Calculated properties

compound  method  remark  result  experiment
monoclinic Ta6S(10-1)/monoclinic HZO(001) [ferroelectric hafnia (100)] stack  r2SCAN+rVV10 with HSE06 band edges  this method failed a lab check: a barrier's change between two metals on one substrate  electron barrier 1.49 eV; hole barrier 4.23 eV  -
cubic gold(100)/orthorhombic platinum dioxide (110) stack  r2SCAN+rVV10 with HSE06 band edges  this method failed a lab check: a barrier's change between two metals on one substrate  electron barrier 0.963 eV; hole barrier 1.15 eV  -
orthorhombic Ag3Sn(100)/cubic zinc gallate (111) stack  r2SCAN+rVV10 with HSE06 band edges  this method failed a lab check: a barrier's change between two metals on one substrate  electron barrier 1.42 eV; hole barrier 2.99 eV  -
cubic lanthanum(100)/cubic boron nitride (110) stack  r2SCAN+rVV10 with HSE06 band edges  this method failed a lab check: a barrier's change between two metals on one substrate  electron barrier 2.62 eV; hole barrier 3.17 eV  -
Mo on GaSb(110)  r2SCAN with HSE06 band edges  this method failed a lab check: a barrier's change between two contacts on one III–V crystal; this method failed a lab check: a barrier's change between two nitrides or other such compounds on Si or Ge  electron barrier 0.234 eV; hole barrier 0.303 eV  -
cubic Co2MnAl(100)/hexagonal tungsten diselenide (0001) stack  r2SCAN+rVV10 with HSE06 band edges  this method failed a lab check: a barrier's change between two metals on one substrate  electron barrier 0.540 eV; hole barrier 0.875 eV  -
P63/mmc NiAs(10-10) on Cmcm InI(010)  r2SCAN+rVV10 with HSE06 band edges  this method failed a lab check: a barrier's change between two metals on one substrate  electron barrier 1.06 eV; hole barrier 0.355 eV  -
Fd-3m HfMo2(111) on R-3 MnTiO3(0001)  r2SCAN+rVV10 with HSE06 band edges  this method failed a lab check: a barrier's change between two metals on one substrate  electron barrier 0.685 eV; hole barrier 2.67 eV  -
cubic niobium nitride (100)/hexagonal gallium(II) sulfide (0001) stack  r2SCAN+rVV10 with HSE06 band edges  this method failed a lab check: a barrier's change between two metals on one substrate  electron barrier 0.215 eV; hole barrier 2.06 eV  -
tetragonal molybdenum dioxide (001)/cubic scandium oxide (100) stack  r2SCAN+rVV10 with HSE06 band edges  this method failed a lab check: a barrier's change between two metals on one substrate  electron barrier 1.75 eV; hole barrier 3.94 eV  -
orthorhombic scandium monosilicide (111)/cubic LuNiSb(110) stack  r2SCAN+rVV10 with HSE06 band edges  this method failed a lab check: a barrier's change between two metals on one substrate  electron barrier 0.225 eV; hole barrier 0.119 eV  -
cubic silver(100)/tetragonal NaMgAs(001) stack  r2SCAN+rVV10 with HSE06 band edges  this method failed a lab check: a barrier's change between two metals on one substrate  electron barrier 0.650 eV; hole barrier 1.11 eV  -
gallium oxide (0001) (corundum structure) with a molybdenum(110) overlayer  r2SCAN+rVV10 with HSE06 band edges  -  electron barrier 0.996 eV  -
tetragonal niobium phosphide (101)/rhombohedral calcium carbonate (21-34) stack  r2SCAN+rVV10 with HSE06 band edges  this method failed a lab check: a barrier's change between two metals on one substrate  electron barrier 3.02 eV; hole barrier 4.11 eV  -
single-layer tungsten diselenide supported on gold(100)  r2SCAN+rVV10 with HSE06 band edges  this method failed a lab check: a barrier's change between two contacts, against spectra  electron barrier 0.893 eV; hole barrier 0.857 eV  -
Fm-3m Co(111) on P-4m2 HgCdTe2(100) [zincblende (110)]  r2SCAN+rVV10 with HSE06 band edges  this method failed a lab check: a barrier's change between two metals on one substrate  electron barrier -0.462 eV; hole barrier 0.895 eV  -
cubic YZn(100)/trigonal CaO2H2(0001) stack, lattice match 2  r2SCAN+rVV10 with HSE06 band edges  this method failed a lab check: a barrier's change between two metals on one substrate  electron barrier 0.439 eV; hole barrier 5.70 eV  -
single-layer hafnium diselenide supported on titanium(11-20)  r2SCAN+rVV10 with HSE06 band edges  the sheet didn't stay whole; this method failed a lab check: a barrier's change between two contacts, against spectra  electron barrier 0.391 eV; hole barrier 0.745 eV  -
W(110) on YVO4(110) (zircon structure)  r2SCAN+rVV10 with HSE06 band edges  -  electron barrier 0.434 eV  -
Pm-3m TbMg(100) on F-43m BeS(100), fit 2  r2SCAN+rVV10 with HSE06 band edges  this method failed a lab check: a barrier's change between two metals on one substrate; 4f levels left out  electron barrier 1.13 eV; hole barrier 2.95 eV  -
P63/mmc Zr(0001) on Fm-3m CaS(100)  r2SCAN+rVV10 with HSE06 band edges  this method failed a lab check: a barrier's change between two metals on one substrate  electron barrier 0.636 eV; hole barrier 2.76 eV  -
monoclinic molybdenum ditelluride (001)/rhombohedral molybdenum disulfide (0001) stack  r2SCAN+rVV10 with HSE06 band edges  this method failed a lab check: a barrier's change between two metals on one substrate  electron barrier 0.551 eV; hole barrier 0.860 eV  the interface of MoTe2 with MoS2: conduction band offset 0.46 eV (in size, atomically thin van der Waals heterostructure, XPS and UV-Vis absorption), valence band offset 0.9 eV (in size, atomically thin van der Waals heterostructure, XPS and UV-Vis absorption)
magnesium oxide (110) (rock salt type) with a platinum(111) overlayer  r2SCAN+rVV10 with HSE06 band edges  -  electron barrier 3.62 eV  -
cubic ruthenium aluminide (100)/cubic strontium oxide (100) stack  r2SCAN+rVV10 with HSE06 band edges  this method failed a lab check: a barrier's change between two metals on one substrate  electron barrier 1.67 eV; hole barrier 3.11 eV  -
cubic palladium(100)/tetragonal barium orthostannate (001) stack  r2SCAN+rVV10 with HSE06 band edges  this method failed a lab check: a barrier's change between two metals on one substrate  electron barrier 1.90 eV; hole barrier 2.52 eV  -
monoclinic Pt3Si(11-1)/orthorhombic tin tungstate (010) stack  r2SCAN+rVV10 with HSE06 band edges  this method failed a lab check: a barrier's change between two metals on one substrate  electron barrier 0.594 eV; hole barrier 1.18 eV  -
cubic palladium(111)/orthorhombic Ca2Ga2O5(010) stack  r2SCAN+rVV10 with HSE06 band edges  this method failed a lab check: a barrier's change between two metals on one substrate  electron barrier 1.63 eV; hole barrier 2.38 eV  -
Fm-3m Ca(111) on P63/mmc BaAgP(0001), fit 2  r2SCAN+rVV10 with HSE06 band edges  this method failed a lab check: a barrier's change between two metals on one substrate  electron barrier 0.904 eV; hole barrier -0.169 eV  -
yttrium orthovanadate (110) (zircon type) with a copper(111) overlayer  r2SCAN+rVV10 with HSE06 band edges  -  electron barrier 0.374 eV  -
cubic titanium nitride (100)/rhombohedral NaScO2(10-14) stack  r2SCAN+rVV10 with HSE06 band edges  this method failed a lab check: a barrier's change between two metals on one substrate  electron barrier 1.77 eV; hole barrier 4.01 eV  -
hexagonal magnesium(10-10)/orthorhombic InGaN2(100) [wurtzite (11-20)] stack  r2SCAN+rVV10 with HSE06 band edges  this method failed a lab check: a barrier's change between two metals on one substrate  electron barrier 0.465 eV; hole barrier 1.13 eV  -
hexagonal magnesium(0001)/cubic zirconia(111) stack  r2SCAN+rVV10 with HSE06 band edges  this method failed a lab check: a barrier's change between two metals on one substrate  electron barrier 0.741 eV; hole barrier 4.25 eV  Mg on ZrO2: Schottky barrier for electrons 2.6 eV (ALD film on (100) Si, internal photoemission)